First-principles data

[harmonic transition-state theory on optB88-vdW//rev-vdW-DF2] surface reaction SiCl3N(C(CH3)(NCH3))(CH3)(ads) → Me-amd(ads) + SiCl3(ads) on IrSi(011) (Si termination, b < a < c), Me-amd: N,N'-dimethylacetamidinate (remark: the same calculation in rev-vdW-DF2 missed its lab check on barriers; a lower, chelated state may have been missed; only an estimate, as no saddle converged): decadic logarithm of the forward rate coefficient in s⁻¹ at 200 °C = 7.1, decadic logarithm of the forward rate coefficient in s⁻¹ at 300 °C = 8.1, decadic logarithm of the forward rate coefficient in s⁻¹ at 400 °C = 8.8
[harmonic transition-state theory on optB88-vdW//rev-vdW-DF2] H-elimination step cyclo[CH2CH2CH2CH2CHCH]* → cyclo[CH2CH2CH2CHCHCH]* + H* on an Mo(110) slab (remark: the same calculation in rev-vdW-DF2 missed its lab check on barriers): decadic logarithm of the forward rate coefficient in s⁻¹ at 200 °C = 11.6, decadic logarithm of the forward rate coefficient in s⁻¹ at 300 °C = 11.8, decadic logarithm of the forward rate coefficient in s⁻¹ at 400 °C = 12.0, log₁₀(k_−1/s⁻¹), reverse step, per site with θ = 1 for each reacting adsorbate, T = 300 °C = 6.4, common logarithm of the reaction probability per molecule striking the surface from the gas at 300 °C = 0.0
[harmonic transition-state theory on rev-vdW-DF2] scission of CH3CH2CH2* into CH3CH2CH* and H* on the (011) face of PtSi terminated by Si (axes b < a < c) (remark: this method missed its lab check on barriers; the barrier may be too low, as DFT didn't follow the whole path): decadic logarithm of the forward rate coefficient in s⁻¹ at 200 °C = -4.4, decadic logarithm of the forward rate coefficient in s⁻¹ at 300 °C = -1.4, decadic logarithm of the forward rate coefficient in s⁻¹ at 400 °C = 0.7, log₁₀(k_−1/s⁻¹), reverse step, per site with θ = 1 for each reacting adsorbate, T = 300 °C = 4.7
[harmonic transition-state theory on rev-vdW-DF2] the reaction cyclo[CH2CH2CH2CH2CH2]* → cyclo[CH2CH2CH2CH2CH]* + H* on Ru(10-11) (remark: this method missed its lab check on barriers): decadic logarithm of the forward rate coefficient in s⁻¹ at 200 °C = 8.0, decadic logarithm of the forward rate coefficient in s⁻¹ at 300 °C = 8.7, decadic logarithm of the forward rate coefficient in s⁻¹ at 400 °C = 9.2, log₁₀(k_−1/s⁻¹), reverse step, per site with θ = 1 for each reacting adsorbate, T = 300 °C = 4.4, common logarithm of the reaction probability per molecule striking the surface from the gas at 300 °C = -1.4
[harmonic transition-state theory on r²SCAN+rVV10//rev-vdW-DF2] elementary step CH3CH(CH3)NC(CH3)NC(CH3)CH3* + * → CH3CH(CH3)NC(CH3)NC(CH2)CH3* + H* on Cu(111) (remark: the same calculation in rev-vdW-DF2 missed its lab check on barriers): decadic logarithm of the forward rate coefficient in s⁻¹ at 200 °C = 8.2, decadic logarithm of the forward rate coefficient in s⁻¹ at 300 °C = 9.2, decadic logarithm of the forward rate coefficient in s⁻¹ at 400 °C = 10.0, log₁₀(k_−1/s⁻¹), reverse step, per site with θ = 1 for each reacting adsorbate, T = 300 °C = 5.4, common logarithm of the reaction probability per molecule striking the surface from the gas at 300 °C = 0.0
[harmonic transition-state theory on rev-vdW-DF2] the reaction TaF5* → TaF4* + F* on Si-terminated TaSi2(10-12) (remark: this method missed its lab check on barriers; the barrier may be too low, as DFT didn't follow the whole path): decadic logarithm of the forward rate coefficient in s⁻¹ at 200 °C = 7.5, decadic logarithm of the forward rate coefficient in s⁻¹ at 300 °C = 8.3, decadic logarithm of the forward rate coefficient in s⁻¹ at 400 °C = 8.8, log₁₀(k_−1/s⁻¹), reverse step, per site with θ = 1 for each reacting adsorbate, T = 300 °C = 5.5, common logarithm of the reaction probability per molecule striking the surface from the gas at 300 °C = -2.0
[harmonic transition-state theory on RPBE//rev-vdW-DF2] splitting of chemisorbed SiClF into adsorbed SiF and a chlorine adatom on Si-terminated Mo3Si(110): decadic logarithm of the forward rate coefficient in s⁻¹ at 200 °C = 9.4, decadic logarithm of the forward rate coefficient in s⁻¹ at 300 °C = 10.0, decadic logarithm of the forward rate coefficient in s⁻¹ at 400 °C = 10.4, log₁₀(k_−1/s⁻¹), reverse step, per site with θ = 1 for each reacting adsorbate, T = 300 °C = 10.4
[harmonic transition-state theory on optB88-vdW//rev-vdW-DF2] CHCC_ad → CH_ad + C2_ad on O-precovered CoSi2(111) (Si-term., 8.1 O_ad/nm²), cell cross-section 1.12 nm^2 (remark: the same calculation in rev-vdW-DF2 missed its lab check on clean surfaces' barriers; the surface itself rearranges; the layer rearranges into a lower form than its reference; an adsorbed state may be short-lived; the layer has a lower arrangement that the search missed; the barrier may be too high, as the path starts above the reactants' lowest state; counts from the reactant's rearranged layer; the top may be too high, as its layer is in a higher form than the reactant's; the search may have missed a lower arrangement of the layer; may include a further rebuilding of the surface): decadic logarithm of the forward rate coefficient in s⁻¹ at 200 °C = -7.2, decadic logarithm of the forward rate coefficient in s⁻¹ at 300 °C = -3.7, decadic logarithm of the forward rate coefficient in s⁻¹ at 400 °C = -1.2, log₁₀(k_−1/s⁻¹), reverse step, per site with θ = 1 for each reacting adsorbate, T = 300 °C = 6.2